First-principles data

We ran HSEsol on a (110)-oriented surface of monoclinic NbAlO4 in C2/c (slab thickness = 8.6 Å) and found that its valence band maximum below the vacuum level is 7.30 eV. When a freestanding sheet of RhClI2 is calculated with HSE12s, the valence band maximum below the vacuum level is 6.74 eV. We ran r2SCAN on a (100)-oriented surface of tetragonal ordered In0.4Ga0.6P in I-4m2 (slab thickness = 7.9 Å) and found that its valence band maximum below the vacuum level is 5.41 eV. When a freestanding sheet of SnTi2ZrSe8 is calculated with HSEsol, the valence band maximum below the vacuum level is 6.11 eV.